Calculated properties

Formula; Symmetry; Method; Electrons per atom (filled shells, Sc 3d); Band centre from the Fermi level (filled shells, Sc 3d) [eV]; Electrons per atom (filled shells, Pd 4d); Band centre from the Fermi level (filled shells, Pd 4d) [eV]; Electrons per atom (filled shells, Au 5d); Band centre from the Fermi level (filled shells, Au 5d) [eV]
Sc2Pd5Au; Pbam; DFT-r2SCAN; 1.7; -2.72; 9.3; -2.84; 9.6; -4.78